- Ti2Al3 [C2/m, No. 12]: DFT-PBEsol (remark: without LO-TO splitting) highest Γ-point phonon frequency 340 1/cm